Computed values

We ran r²SCAN+rVV10 shifted to the HSE06 gap on orthorhombic Ag(NH₃)CN (space group Pbcm, No. 57) and found that its onset of direct absorption at 1 per μm is 3.44 eV, its calculated onset above band gap is 0.40 eV, its onset of direct absorption at 10 per μm is 3.79 eV, its direct absorption at 589 nm is 0.00 per μm and its efficiency of an ideal solar cell 0.5 μm thick by direct absorption is 1.3 %. We ran r²SCAN shifted to the HSE06 gap on trigonal LaHfNbO₆ (space group P-31c, No. 163) and found that its onset of direct absorption at 1 per μm is 5.54 eV, its calculated onset above band gap is 0.15 eV, its onset of direct absorption at 10 per μm is 5.64 eV, its direct absorption at 589 nm is 0.00 per μm and its efficiency of an ideal solar cell 0.5 μm thick by direct absorption is 0.0 %.